(100) Ni2Ce2Mg surface (space group P4/mbm, no. 127), 7.4-Å-thick slab
functional: PBEsol
specific surface energy: 1.16 J/m2

Cd2Ga8P8SeS (space group Pm)
functional: LDA
remark: doubtful: it includes the strain energy of another functional's geometry
ΔE_mix vs. R3m CdGa4P4S and R3m CdGa4P4Se: 0.153 meV atom⁻¹

Ga4Pd6Y (space group P-6m2, no. 187), neutral Y on the Pd site (YPd) (4-fold site), periodic cell with 33 atoms
functional: r2SCAN
electronic DOS in a window of about ±0.4 eV centered on the Fermi energy: 0.379 states/eV per atom

(110) SrH4N2 surface (space group I4_1/amd, no. 141), 5.8-Å-thick slab
functional: LDA
calculated minimum direct energy gap: 2.483 eV

(100) Y2LaMg5 surface (space group I4/mmm, no. 139), 5.3-Å-thick slab
functional: HSE06
work function φ: 3.34 eV

(100) Cu3Pt4 surface (space group I4/mmm, no. 139), 6.8-Å-thick slab
functional: HSE06
work function φ: 4.76 eV

Sn4GeTe5 (space group C2/m), neutral Sn vacancy (site 2 of 2), 30-atom cell, from the pure elements
functional: SevenNet-l3i5 (machine-learned potential)
E_form: 0.40 eV

c-zirconium(IV) nitride, Mg atom occupying a Zr lattice site (MgZr), 1/12 substitution
functional: r2SCAN+rVV10+SOC
remark: doubtful
ΔE_sub: 4.74 eV